{"compound": "Cr2O3", "space_group": "R-3c", "method": "r2SCAN", "μ_0M (r2SCAN) [T]": 0.00}
{"compound": "O5V2", "space_group": "Pnma", "method": "r2SCAN+rVV10", "heat of formation [eV/atom]": -2.48, "observed": "O5V2 (Pmmn): formation enthalpy = -1600 kJ/mol, or -2.3 eV/atom (298 K)"}
{"compound": "AlGaLa(11-24)", "space_group": "P6/mmm", "method": "r2SCAN", "E_surf [J m-2]": 1.13}
{"compound": "LaO2Zr", "space_group": "P2/c", "method": "r2SCAN", "heat of formation [eV/atom]": -2.94}
{"compound": "FeO6RbRh2", "space_group": "R-3", "method": "r2SCAN+U", "heat of formation [eV/atom]": -1.28}
{"compound": "O6TiZr2", "space_group": "P2/c", "method": "r2SCAN+rVV10", "density ρ [g cm⁻³]": 5.53, "energy relative to the most stable decomposition products [meV per atom]": -1, "energy of cohesion [eV/atom]": 7.44}
{"compound": "CaCdVO3Te", "space_group": "P1", "method": "r2SCAN", "net magnetic moment μ [μB/atom]": 0.00}
{"compound": "Ag3HfO5Rh", "space_group": "Pc", "method": "r2SCAN", "heat of formation [eV/atom]": -1.44}